Simulation summary

At the MACE-MPA-0 (machine-learned potential) level, Ga substituting for B in ZrFe3B2 (space group P6/mmm) (1 in 12) shows a substitution energy of 1.62 eV. According to HSE06 hybrid DFT, monoclinic NiAgCuAl₄ (space group Pm) has a formation energy of -0.14 eV per atom.